DFT results

formula	symmetry	functional	result
ZnVSi2O6	C2/c	r²SCAN+U	occupation n_2p per O atom 5.2; centroid of the occupied O 2p PDOS (E<sub>VBM</sub> = 0) -5.82 eV
HgCdS2	Pnma	r²SCAN+rVV10	electron mass parallel to the c-axis 0.091 m0; b-axis electron effective mass 0.10 m0; a-axis electron effective mass 0.11 m0